Computed values

At the r2SCAN+rVV10 level, the reaction Si-O + HBr → Si-Br + H-O of one molecule with one Si-O bond in amorphous Si4O5N2 (at one 1.64 Å bond picked for a low transition state and for a low product, with the attacked Si bonded to 3 O and 1 N, and the leaving O to 2 Si at an angle of 94° to the bond) (remark: a learned potential made the glass; rough, as the saddle's unstable mode wasn't resolved) shows a zero-point energy correction to the transition-state energy relative to the free gas and the empty glass of 0.11 eV.